- (001)-oriented Hf2NbN3 surface (space group #63), 8.9 Å film: LDA density of electronic states g(E) within roughly 0.2 eV on either side of the Fermi level 0.375 states/eV per atom
- manganese metastannate (space group #161): PBE (remark: not the ground state) density of electronic states g(E) within roughly 0.4 eV on either side of the Fermi level 0.108 states/eV per atom, spin polarization ratio near the Fermi energy 71.14 %, highest spin moment of any atom 4.425 μB